[r2SCAN meta-GGA] low-density a-InGaZnO4 (ρ = 5.24 g/cm³), Zn atom (bonded to 4 O; 3.47 Å from the defect) at an O vacancy holding one H (charge -1; as H on metal; the missing O was bonded to 1 In, 1 Ga and 1 Zn; nearest metals In at 1.5 Å, Ga at 1.7 Å, Zn at 1.9 Å, Zn at 3.4 Å and Zn at 3.4 Å) (remark: not checked against measurements; a learned potential made the glass; metals trap two of the electrons, and in HSE06 such forms are almost never as stable as charge +1; without the cell's charged background, about 0.2 eV higher per unit of positive charge; with the core hole its sign may differ): Zn 1s BE shift (initial state only) vs. mean Zn BE of the defect-free film = 0.05 eV, Zn 1s binding energy shift in the initial-state approximation, relative to the same atom without the defect = -0.12 eV
[r2SCAN meta-GGA] amorphous indium zinc oxide with an atomic In:Zn ratio of 1:3, Zn atom (bonded to 4 O; 3.27 Å from the defect) at interstitial H (charge -1; as a hydroxyl; nearest metals In at 2.4 Å, Zn at 2.5 Å, Zn at 2.6 Å, Zn at 2.8 Å and Zn at 2.9 Å) (remark: not checked against measurements; a learned potential made the glass; it may ionize in a larger cell; metals trap two of the electrons, and in HSE06 such forms are almost never as stable as charge +1; includes a lasting rearrangement of the glass; without the cell's charged background, about 0.2 eV higher per unit of positive charge; with the core hole its sign may differ): Zn 1s BE shift (initial state only) vs. mean Zn BE of the defect-free film = -0.13 eV, Zn 1s binding energy shift in the initial-state approximation, relative to the same atom without the defect = -0.02 eV
[r2SCAN meta-GGA] amorphous multicomponent oxide with In, Ga and Zn cations in a mole ratio of 1:3:6, Zn atom (bonded to 4 O; 2.79 Å from the defect) at interstitial H (charge -1; as H on metal; nearest metals Zn at 1.7 Å, In at 1.9 Å, Zn at 2.8 Å, Zn at 2.9 Å and Zn at 3.2 Å) (remark: not checked against measurements; a learned potential made the glass; usually not the lowest form at this charge; without the cell's charged background, about 0.2 eV higher per unit of positive charge; with the core hole its sign may differ): Zn 1s BE shift (initial state only) vs. mean Zn BE of the defect-free film = -0.27 eV, Zn 1s binding energy shift in the initial-state approximation, relative to the same atom without the defect = -0.05 eV